Calculated properties

Within ωB97M-V/C-PCM//B3LYP-D4, the splitting of the B(OH)$_{2}$-OSi(OH)$_{3}$ cluster (borosilicate glass model) at its B-O linkage by HF with H$_{3}$O⁺ participation in aqueous medium (3 further explicit waters, etchant at 1 mol/L, its parts already together, an alternative to the lowest path found, associative path) (remark: this method missed its lab check) is found to have a ΔG‡ at 25 °C (maximum rise in G from the reactants or any prior minimum) of 44.9 kJ/mol.

Within PBE0-D3(BJ)/SMD//B3LYP-D4, the aqueous cleavage of the Si-Si bond of SiH(SiH3)(OH)-SiH3 (a cluster model of silicon) by water (helped by H3PO4) (3 further explicit waters, etchant at 1 mol/L, associative path) (remark: this method missed its lab check) is found to have a ΔG‡ at 25 °C (maximum rise in G from the reactants or any prior minimum) of 102.7 kJ/mol and a base-10 logarithm of the per-bond Eyring rate in s⁻¹ at 25 °C and an etchant concentration of 1 mol L⁻¹ of -5.2.

Within r2SCAN-D4/SMD//B3LYP-D4, the aqueous cleavage of the Si-N bond of SiH-NH at a corner of the cage Si4(NH)6, whose other corners bear H (a cluster model of silicon nitride) by acid hydrolysis with H3O⁺ (3 further explicit waters, etchant at 1 mol/L, an alternative to the lowest path found, associative path) (remark: this method missed its lab check; rough, as a constrained structure stands in for a saddle; a structure keeps a stray imaginary mode; ωB97M-V's Si-N barriers are far below those from measured etch rates) is found to have a ΔG‡ at 25 °C (maximum rise in G from the reactants or any prior minimum) of 9.7 kJ/mol.

Within r2SCAN-D4/SMD//B3LYP-D4, the reaction of the H$_{2}$PO$_{4}$⁻ anion with Si(OSiH$_{3}$)F$_{2}$–OSiH$_{3}$ (model compound for SiO$_{2}$) that cleaves the Si–O linkage in water (3 further explicit waters, etchant at 1 mol/L, a second alternative to the lowest path found, associative path) (remark: this method missed its lab check) is found to have a ΔG‡ at 25 °C (maximum rise in G from the reactants or any prior minimum) of 41.3 kJ/mol.

Within LC-ωPBE-D3(BJ)/SMD//B3LYP-D4, Si–Ge oxidation by H$_{2}$O$_{2}$(aq) in SiGe modeled as the SiH(OH)$_{2}$-GeH$_{3}$ cluster (3 further explicit waters, etchant at 1 mol/L, multistep oxidation) (remark: this method missed its lab check; ωB97M-V's barriers for Ge and SiGe are far above those from measured etch rates) is found to have a ΔG‡ at 25 °C (maximum rise in G from the reactants or any prior minimum) of 116.8 kJ/mol and a base-10 logarithm of the per-bond Eyring rate in s⁻¹ at 25 °C and an etchant concentration of 1 mol L⁻¹ of -7.7.

Within LC-ωPBE-D3(BJ)/SMD//B3LYP-D4, the aqueous cleavage of the Si-H bond of Si(SiH3)(PH2)(OH)-H (a cluster model of silicon with phosphorus) by OH⁻ (3 further explicit waters, etchant at 1 mol/L, associative path) (remark: this method missed its lab check) is found to have a ΔG‡ at 25 °C (maximum rise in G from the reactants or any prior minimum) of 56.2 kJ/mol and a base-10 logarithm of the per-bond Eyring rate in s⁻¹ at 25 °C and an etchant concentration of 1 mol L⁻¹ of 2.9.

the aqueous cleavage of the Si-Si bond of Si(OH)3-SiH3 (a cluster model of silicon) by HF with H3O⁺ (3 further explicit waters, etchant at 1 mol/L, its parts already together, an alternative to the lowest path found, associative path) was studied in PBE0-D3(BJ)/SMD//B3LYP-D4 (remark: this method missed its lab check), where its ΔG‡ at 25 °C (maximum rise in G from the reactants or any prior minimum) equals 105.0 kJ/mol.

the reaction in water in which HO$_{2}$⁻ retains its O–O bond while cleaving the Ge–Si bond of a Ge(SiH$_{3}$)(OH)$_{2}$-SiH$_{3}$ cluster used to model SiGe (3 further explicit waters, etchant at 1 mol/L, an alternative to the lowest path found, associative path) was studied in ωB97M-V/SMD//B3LYP-D4 (remark: this method missed its lab check; rough, as a constrained structure stands in for a saddle; ωB97M-V's barriers for Ge and SiGe are far above those from measured etch rates), where its ΔG‡ at 25 °C (maximum rise in G from the reactants or any prior minimum) equals 89.7 kJ/mol.

the aqueous cleavage of the Si-N bond of SiH(OH)2-NHSiH3 (a cluster model of silicon nitride) by water (helped by H3PO4) (3 further explicit waters, etchant at 1 mol/L, associative path) was studied in ωB97M-V/C-PCM//B3LYP-D4 (remark: this method missed its lab check; ωB97M-V's Si-N barriers are far below those from measured etch rates), where its ΔG‡ at 25 °C (maximum rise in G from the reactants or any prior minimum) equals 46.1 kJ/mol and its base-10 logarithm of the per-bond Eyring rate in s⁻¹ at 25 °C and an etchant concentration of 1 mol L⁻¹ equals 4.7.

Within ωB97M-V/C-PCM//B3LYP-D4, the acidic hydrolysis of Si(NHSiH$_{3}$)$_{2}$(OH)-OSiH$_{3}$ (a SiON cluster model) at the Si-O bond by H$_{3}$O⁺ in aqueous solution (3 further explicit waters, etchant at 1 mol/L, associative path) (remark: this method missed its lab check) is found to have a ΔG‡ at 25 °C (maximum rise in G from the reactants or any prior minimum) of 64.9 kJ/mol and a base-10 logarithm of the per-bond Eyring rate in s⁻¹ at 25 °C and an etchant concentration of 1 mol L⁻¹ of 1.4.

the aqueous cleavage of the Si-O bond of SiF3-OSi(OH)3 (a cluster model of SiO2) by water (helped by NH4⁺) (3 further explicit waters, etchant at 1 mol/L, associative path) was studied in ωB97M-V/SMD//B3LYP-D4 (remark: this method missed its lab check), where its ΔG‡ at 25 °C (maximum rise in G from the reactants or any prior minimum) equals 39.5 kJ/mol, its base-10 logarithm of the per-bond Eyring rate in s⁻¹ at 25 °C and an etchant concentration of 1 mol L⁻¹ equals 5.9 and its log10 of the bimolecular Eyring rate constant per bond (L mol⁻¹ s⁻¹, 25 °C, dilute limit) equals 5.9.

Within r2SCAN-D4/SMD//B3LYP-D4, the aqueous cleavage of the Si-N bond of Si(OH)3-N(SiH3)2 (a cluster model of silicon nitride) by H2SO4 (3 further explicit waters, etchant at 1 mol/L, its parts already together, associative path) (remark: this method missed its lab check; ωB97M-V's Si-N barriers are far below those from measured etch rates) is found to have a ΔG‡ at 25 °C (maximum rise in G from the reactants or any prior minimum) of 45.8 kJ/mol and a log10 of the Eyring rate constant per bond (s⁻¹) at 25 °C and 1 M preassociated etchant of 4.8.

the hydrolysis of the Si–C bond in Si(OH)$_{2}$F-CH$_{2}$SiH$_{3}$ (a cluster model of SiC or SiCO) by water in aqueous solution (3 further explicit waters, in pure water, associative path) was studied in DLPNO-CCSD(T)/CBS//B3LYP-D4 plus ωB97M-V/SMD solvation (remark: this method missed its lab check), where its ΔG‡ at 25 °C (maximum rise in G from the reactants or any prior minimum) equals 184.9 kJ/mol and its lg(k/s⁻¹) per bond from Eyring theory in pure H2O at 25 °C equals -19.6.

Si–N bond scission by NH$_{4}$⁺/HF$_{2}$⁻ in water for the SiF$_{3}$-N(SiH$_{3}$)$_{2}$ cluster model of silicon nitride (3 further explicit waters, etchant at 1 mol/L, its parts already together, associative path) was studied in ωB97M-V/C-PCM//B3LYP-D4 (remark: this method missed its lab check; rough, as its top isn't a saddle; ωB97M-V's Si-N barriers are far below those from measured etch rates), where its ΔG‡ at 25 °C (maximum rise in G from the reactants or any prior minimum) equals 35.2 kJ/mol and its log10 of the Eyring rate constant per bond (s⁻¹) at 25 °C and 1 M preassociated etchant equals 6.6.

the aqueous cleavage of the Ge-Ge bond of Ge(GeH3)(OH)2-GeH3 (a cluster model of germanium) by HF with H3O⁺ (3 further explicit waters, etchant at 1 mol/L, its parts already together, associative path) was studied in r2SCAN-D4/SMD//B3LYP-D4 (remark: this method missed its lab check; ωB97M-V's barriers for Ge and SiGe are far above those from measured etch rates), where its free energy of activation ΔG$_{act}$ (25 °C, max. rise from reactants or any prior minimum, even off-path) equals 138.9 kJ/mol and its log10 of the Eyring rate constant per bond (s⁻¹) at 25 °C and 1 M preassociated etchant equals -11.5.

the aqueous-phase H$_{2}$O$_{2}$ oxidation of the Si-Si bond in Si(OH)$_{2}$-Si on a silicon (100) surface modeled by an edge of a ten-atom silicon cage with H termination (3 further explicit waters, etchant at 1 mol/L, an alternative to the lowest path found, multistep oxidation) was studied in r2SCAN-D4/SMD//B3LYP-D4 (remark: this method missed its lab check), where its ΔG‡ at 25 °C (maximum rise in G from the reactants or any prior minimum) equals 57.1 kJ/mol.

Within ωB97M-V/C-PCM//B3LYP-D4, the HF-promoted aqueous hydrolysis of SiCl$_{3}$-Cl at the Si-Cl bond (3 further explicit waters, etchant at 1 mol/L, associative path) (remark: this method missed its lab check) is found to have a ΔG‡ at 25 °C (maximum rise in G from the reactants or any prior minimum) of 63.4 kJ/mol and a base-10 logarithm of the per-bond Eyring rate in s⁻¹ at 25 °C and an etchant concentration of 1 mol L⁻¹ of 1.7.

Within r2SCAN-D4/SMD//B3LYP-D4, the aqueous cleavage of the Si-N bond of Si(NH2)2F-NHSiH3 (a cluster model of silicon nitride) by HF2⁻ (6 further explicit waters, etchant at 1 mol/L, associative path) (remark: this method missed its lab check; probably overstates the barrier, as another protonated group would leave first; ωB97M-V's Si-N barriers are far below those from measured etch rates) is found to have a ΔG‡ at 25 °C (maximum rise in G from the reactants or any prior minimum) of 47.9 kJ/mol and a base-10 logarithm of the per-bond Eyring rate in s⁻¹ at 25 °C and an etchant concentration of 1 mol L⁻¹ of 4.4.

Within PBE0-D3(BJ)/SMD//B3LYP-D4, water-induced Si–O bond scission in aqueous SiF$_{3}$-OSiH$_{3}$ (a molecular model of SiO$_{2}$) (3 further explicit waters, in pure water, an alternative to the lowest path found, associative path) (remark: this method missed its lab check) is found to have a ΔG‡ at 25 °C (maximum rise in G from the reactants or any prior minimum) of 34.0 kJ/mol.

Ga–As oxidation by H$_{2}$O$_{2}$(aq) in GaAs modeled as the Ga(OH)$_{2}$(H$_{2}$O)-AsH$_{2}$ cluster (1 further explicit water, etchant at 1 mol/L, multistep oxidation) was studied in LC-ωPBE-D3(BJ)/SMD//B3LYP-D4 (remark: this method missed its lab check; B3LYP-D4 and ωB97M-V disagree, so the saddle may be misplaced; the metal has fewer neighbors than in many solids, so may react far more easily than its film; the metal may hold too few waters; ωB97M-V's barriers on metals are below measured ones), where its ΔG‡ at 25 °C (maximum rise in G from the reactants or any prior minimum) equals 133.9 kJ/mol and its base-10 logarithm of the per-bond Eyring rate in s⁻¹ at 25 °C and an etchant concentration of 1 mol L⁻¹ equals -10.7.

In–P oxidation by Br$_{2}$(aq) in InP modeled as the InCl$_{2}$(H$_{2}$O)-PH$_{2}$ cluster (3 further explicit waters, etchant at 1 mol/L, multistep oxidation) was studied in LC-ωPBE-D3(BJ)/SMD//B3LYP-D4 (remark: this method missed its lab check; rough, as its top isn't a saddle; the metal has fewer neighbors than in many solids, so may react far more easily than its film; the metal may hold too few waters; ωB97M-V's barriers on metals are below measured ones), where its ΔG‡ at 25 °C (maximum rise in G from the reactants or any prior minimum) equals 18.2 kJ/mol and its base-10 logarithm of the per-bond Eyring rate in s⁻¹ at 25 °C and an etchant concentration of 1 mol L⁻¹ equals 9.6.

Within DLPNO-CCSD(T)/CBS//B3LYP-D4 plus ωB97M-V/SMD solvation, the breaking of the silicon-silicon bond in Si(OH)$_{3}$-SiH$_{3}$ (a molecular model of silicon) by the F⁻ ion in water (2 further explicit waters, etchant at 1 mol/L, associative path) (remark: this method missed its lab check; B3LYP-D4 and ωB97M-V disagree, so the saddle may be misplaced) is found to have a ΔG‡ at 25 °C (maximum rise in G from the reactants or any prior minimum) of 40.7 kJ/mol and a base-10 logarithm of the per-bond Eyring rate in s⁻¹ at 25 °C and an etchant concentration of 1 mol L⁻¹ of 5.7.

F⁻-assisted hydrolysis of the Si–O bond in Si(OSiH$_{3}$)(OH)$_{2}$-OSiH$_{3}$ (SiO$_{2}$ cluster model) in aqueous solution (3 further explicit waters, etchant at 1 mol/L, an alternative to the lowest path found, associative path) was studied in ωB97M-V/SMD//B3LYP-D4 (remark: this method missed its lab check), where its ΔG‡ at 25 °C (maximum rise in G from the reactants or any prior minimum) equals 72.3 kJ/mol.

the aqueous cleavage of the Si-O bond of Si(CH3)3-OSi(OH)3 (a cluster model of a silylated oxide or low-k film) by HF with H3PO4 (3 further explicit waters, etchant at 1 mol/L, its parts already together, direct path with no adduct) was studied in ωB97M-V/C-PCM//B3LYP-D4 (remark: this method missed its lab check), where its ΔG‡ at 25 °C (maximum rise in G from the reactants or any prior minimum) equals 102.6 kJ/mol and its log10 of the Eyring rate constant per bond (s⁻¹) at 25 °C and 1 M preassociated etchant equals -5.2.

Within PBE0-D3(BJ)/SMD//B3LYP-D4, water-induced Ge–Si bond scission in aqueous Ge(OH)$_{3}$-SiH$_{3}$ (a molecular model of SiGe) (3 further explicit waters, in pure water, associative path) (remark: this method missed its lab check; ωB97M-V's barriers for Ge and SiGe are far above those from measured etch rates) is found to have a ΔG‡ at 25 °C (maximum rise in G from the reactants or any prior minimum) of 162.8 kJ/mol and a lg(k/s⁻¹) per bond from Eyring theory in pure H2O at 25 °C of -15.7.

Within LC-ωPBE-D3(BJ)/SMD//B3LYP-D4, Si–N bond cleavage in Si(CH$_{3}$)$_{3}$-NHSiH$_{3}$ (a cluster model of SiCN) by HF together with H$_{3}$O⁺ in aqueous solution (3 further explicit waters, etchant at 1 mol/L, its parts already together, direct path with no adduct) (remark: this method missed its lab check; ωB97M-V's Si-N barriers are far below those from measured etch rates) is found to have a ΔG‡ at 25 °C (maximum rise in G from the reactants or any prior minimum) of 30.9 kJ/mol and a log10 of the Eyring rate constant per bond (s⁻¹) at 25 °C and 1 M preassociated etchant of 7.4.

Within r2SCAN-D4/SMD//B3LYP-D4, aqueous-phase rupture of the Si–O linkage in SiF$_{3}$-OGe(OH)$_{3}$, a cluster mimicking the oxide on SiGe, by the OH⁻ anion (3 further explicit waters, etchant at 1 mol/L, associative path) (remark: this method missed its lab check) is found to have a ΔG‡ at 25 °C (maximum rise in G from the reactants or any prior minimum) of 65.8 kJ/mol and a base-10 logarithm of the per-bond Eyring rate in s⁻¹ at 25 °C and an etchant concentration of 1 mol L⁻¹ of 1.3.

Within LC-ωPBE-D3(BJ)/SMD//B3LYP-D4, the aqueous cleavage of the Si-F bond of Si(OSiH3)2(OH)-F (a cluster model of fluorinated SiO2) by OH⁻ (3 further explicit waters, etchant at 1 mol/L, associative path) (remark: this method missed its lab check) is found to have a ΔG‡ at 25 °C (maximum rise in G from the reactants or any prior minimum) of 64.9 kJ/mol and a base-10 logarithm of the per-bond Eyring rate in s⁻¹ at 25 °C and an etchant concentration of 1 mol L⁻¹ of 1.4.

the aqueous cleavage of the Ge-Si bond of Ge(GeH3)2(OH)-SiH3 (a cluster model of SiGe) by HF2⁻ (3 further explicit waters, etchant at 1 mol/L, an alternative to the lowest path found, associative path) was studied in r2SCAN-D4/SMD//B3LYP-D4 (remark: this method missed its lab check; ωB97M-V's barriers for Ge and SiGe are far above those from measured etch rates), where its ΔG‡ at 25 °C (maximum rise in G from the reactants or any prior minimum) equals 148.5 kJ/mol.

Within r2SCAN-D4/SMD//B3LYP-D4, the aqueous cleavage of the Si-O bond of Si(C3H7)(OH)2-OSiH3 (a cluster model of a low-k film or a silane's monolayer) by F⁻ (3 further explicit waters, etchant at 1 mol/L, associative path) (remark: this method missed its lab check) is found to have a ΔG‡ at 25 °C (maximum rise in G from the reactants or any prior minimum) of 59.9 kJ/mol and a base-10 logarithm of the per-bond Eyring rate in s⁻¹ at 25 °C and an etchant concentration of 1 mol L⁻¹ of 2.3.

the aqueous cleavage of the Ge-Ge bond of GeH2F-GeH3 (a cluster model of germanium) by HF2⁻ (3 further explicit waters, etchant at 1 mol/L, an alternative to the lowest path found, direct path with no adduct) was studied in LC-ωPBE-D3(BJ)/SMD//B3LYP-D4 (remark: this method missed its lab check; ωB97M-V's barriers for Ge and SiGe are far above those from measured etch rates), where its ΔG‡ at 25 °C (maximum rise in G from the reactants or any prior minimum) equals 153.6 kJ/mol.

Within ωB97M-V/SMD//B3LYP-D4, the reaction of the NH$_{2}$O⁻ anion with SiH$_{2}$(GeH$_{3}$)–GeH$_{3}$ (model compound for SiGe) that cleaves the Si–Ge linkage in water (3 further explicit waters, etchant at 1 mol/L, associative path) (remark: this method missed its lab check; ωB97M-V's barriers for Ge and SiGe are far above those from measured etch rates) is found to have a ΔG‡ at 25 °C (maximum rise in G from the reactants or any prior minimum) of 53.9 kJ/mol, a base-10 logarithm of the per-bond Eyring rate in s⁻¹ at 25 °C and an etchant concentration of 1 mol L⁻¹ of 3.4 and a log10 of the bimolecular Eyring rate constant per bond (L mol⁻¹ s⁻¹, 25 °C, dilute limit) of 3.4.